We ran r2SCAN+rVV10 on the reaction O-H* + O-SiHMe(OEt)* → (O)2SiHMe* + EtOH (later ligand exchange; following O-H* + SiHMe(OEt)2 → O-SiHMe(OEt)* + EtOH; the grafted Si is bonded to one O of the surface) on amorphous SiO2 with 4.1 OH per nm² (1.45 nm² cell) (remark: one patch of a glass that a learned potential made; the reference surface relaxed to a lower form) and found that its theoretical gap of the thin slab with its surface states (before the step) is 6.24 eV, its theoretical gap of the thin slab with its surface states (at the transition state) is 5.58 eV and its theoretical gap of the thin slab with its surface states (after the step, with any gaseous product gone) is 6.37 eV. We ran rev-vdW-DF2 on SiH3SiHSiH3* → SiH3SiH* + SiH3* on Si/Ti-terminated Ti5Si3(0001) (remark: not checked against measurements; the program warned about an electronic state) and found that its reaction energy (each species adsorbed separately) is -1.16 eV. We ran BEEF-vdW on rescaled rev-vdW-DF2 geometries on a single Zr-for-Si substitution in the terminating Co/Si plane of CoSi2(110) (remark: the same calculation in rev-vdW-DF2 missed its lab check on pure metals) and found that its substitution energy (Zr taken from solid Zr, Si returned to solid Si) is -0.26 eV and its segregation energy (from the like site 3.8 Å deep, negative if this site is favored) is -0.71 eV. When a Zn atom (bonded to 4 O at 1.94 to 2.02 Å) in In-Ga-Zn oxide (amorphous, 2:1:3 metal atomic ratio) (defect-free quenched configuration #7) is calculated with LAK on r2SCAN geometries (remark: such values missed their lab check; a learned potential made the glass), the quadrupole coupling C_Q of ⁶⁷Zn is -16.4 MHz. When a substitutional S dopant complexed with a substitutional C dopant (S_Ge–C_Ge) in α-germanium (spin-polarized, total moment 1 μB at charge state +1 and 0 μB at charge state 0) is calculated with DD-r2SCAN, the transition level above valence band (+1/0) is 0.24 eV and the transition level below conduction band (+1/0) is 0.46 eV. We ran PBE0-D3(BJ) on r2SCAN+rVV10 geometries on the reaction In-O + H2 → In-H + H-O of one molecule with one In-O bond in In2O3 in non-crystalline form (one site selected for a low-lying product, d(In–O) = 2.05 Å, ∠In–O–In = 100° and 141° involving this bond, attacked In with 5 O neighbors, leaving O with 3 In) (remark: barely checked against measurements; a learned potential made the glass; probably about 0.2 eV too low, to judge by coupled cluster on molecules; the search is unsure in glasses with a metal; reducing the cations instead may be far more favourable; the attacked bond doesn't fully break) and found that its transition-state energy (relative to the free gas and the empty glass) is 1.07 eV and its activation barrier (from the molecule's lowest state beside the bond) is 0.35 eV. We ran HSE on Ge on Al's site next to S on N's site in wurtzite AlN (P63mc) (charge +1, spin 1/2, about Cs symmetry, nucleus: Al with 4 N at 1.88 to 1.92 Å, 2.67 Å from the atom with the most spin, mean of 2 alike) (remark: this charge is never the stable one; the isotropic part lacks core polarization) and found that its isotropic ²⁷Al hyperfine coupling a is -13.0 MHz and its axial ²⁷Al hyperfine coupling b (A∥ = a + 2b) is 2.98 MHz. We ran HSE06 on r2SCAN geometries on an O atom (bonded to 1 In and 2 Zn; 2.88 Å from the defect) at an O vacancy holding two H (charge +2; as one H on metal and a hydroxyl; the missing O was bonded to 4 Zn; nearest metals Zn at 1.8 Å, Zn at 2.1 Å, Zn at 2.7 Å, Zn at 2.9 Å and Ga at 3.5 Å) in In-Ga-Zn oxide (amorphous, 1:3:6 metal atomic ratio) (remark: such values missed their lab check; a learned potential made the glass) and found that its quadrupole coupling C_Q of ¹⁷O is 5.05 MHz. When the intermediate in the aqueous cleavage of the Si-Si bond of Si(SiH3)F2-SiH3 (a cluster model of silicon) by H3PO4 (3 further explicit waters, etchant at 1 mol/L, associative path; at this point: adduct) is calculated with ωB97M-V/SMD//B3LYP-D4, the intrinsic atomic orbital charge on the leaving Si is 0.37 e and the Si-O Wiberg bond order (new bond) is 0.14. We ran ωB97M-V/SMD//B3LYP-D4 on the rupture of the silicon–silicon bond in a SiH2F-SiH3 cluster representing silicon by HF together with H3O⁺ in aqueous medium (reactants plus 3 explicit H2O, preformed etchant complex conc. 1 M, associative mechanism) (remark: this method missed its lab check) and found that its Gibbs energy barrier at 25 °C (largest rise from the reactants or any minimum reached first) is 115.5 kJ/mol and its log10 of the Eyring rate per bond in s⁻¹ (25 °C, 1 mol/L of preassociated etchant) is -7.4. When Al-site Os (Os_Al) in alpha-alumina (R-3c) (charge +1, spin 1, about C1 symmetry, nucleus: O with 3 Al at 1.85 to 2.00 Å and 1 Os at 1.98 Å, 1.98 Å from the atom with the most spin) is calculated with r2SCAN on HSE06 geometries (remark: not fully relaxed; in a test radical the isotropic part was over 25% off the all-electron value), the isotropic ¹⁷O hyperfine coupling a is -5.65 MHz and the axial ¹⁷O hyperfine coupling b (A∥ = a + 2b) is -5.83 MHz. We ran r²SCAN on an O atom (bonded to 3 In; to 4 In without the defect; 3.64 Å from the defect) at an O vacancy (charge 0; the missing O was bonded to 3 In; nearest metals In at 1.5 Å, In at 2.2 Å, In at 2.6 Å, In at 3.5 Å and Zn at 3.5 Å) in amorphous In-Ga-Zn oxide (In:Ga:Zn = 5:1:6) (remark: not checked against measurements; a learned potential made the glass; includes a lasting rearrangement of the glass; with the core hole its sign may differ) and found that its initial-state O 1s binding-energy shift (relative to its element's mean in the defect-free film) is -0.43 eV and its initial-state O 1s binding-energy shift (relative to the same atom without the defect) is -0.30 eV. When Sc at the Σ9 (114)[1-10] symmetric tilt boundary in body-centred cubic Mo (Mo-site substitution, solute areal density 4.75 nm⁻²) is calculated with LAK + Landauer transport (remark: the same calculation in r2SCAN missed its lab check on pure metals' clean boundaries; may not be converged), the specific resistance added to the clean boundary's is 0.11 fΩ m², the specific resistance is 1.07 fΩ m², the mean electron reflection probability is 55.9 % and the Landauer conductance per area is 0.5228 ×10¹⁵ S/m². When gaseous AlF3 (name: aluminium trifluoride) is calculated with G0W0@ωB97X-D3(BJ)//ωB97X-D3(BJ) (remark: not checked against measurements), the binding energy of occupied level 2 (counted from the highest, with levels of like energy grouped) is 16.0 eV, the binding energy of occupied level 3 (counted from the highest, with levels of like energy grouped) is 16.5 eV, the binding energy of occupied level 4 (counted from the highest, with levels of like energy grouped) is 17.1 eV, the binding energy of occupied level 5 (counted from the highest, with levels of like energy grouped) is 18.3 eV and the binding energy of occupied level 6 (counted from the highest, with levels of like energy grouped) is 37.2 eV. When an O atom (neighbours Ga at 1.79 Å (which has 4 O), Ga at 1.87 Å (5 O), Ga at 2.02 Å (4 O); 2.72 Å from the defect) at an O vacancy holding one H (charge 0; as H on metal; the missing O was bonded to 3 Ga; nearest metals Ga at 1.5 Å, Ga at 1.7 Å, Ga at 2.7 Å, Ga at 2.8 Å and Ga at 3.4 Å) in am-Ga2O3 is calculated with HSE06 on r2SCAN geometries (remark: a learned potential made the glass; this form is never the stable one in HSE06), the net s spin on the atom (in its PAW sphere) is 0.006 electrons and the net p spin on the atom (in its PAW sphere) is 0.045 electrons. When a free-standing 0.98 nm diameter [2-1-10] nanowire of Pt2Al3 (P-3m1) (20 atoms per repeat, as Al12Pt8, 300 K, current along the wire) is calculated with r²SCAN (remark: not checked against measurements; partly reconstructed from the ideal cut), the ballistic conductance (Fermi level shifted by -0.2 eV) is 6.35 G₀, the ballistic conductance (Fermi level shifted by -0.1 eV) is 8.55 G₀, the ballistic conductance (Fermi level shifted by +0.1 eV) is 5.78 G₀ and the ballistic conductance (Fermi level shifted by +0.2 eV) is 5.79 G₀.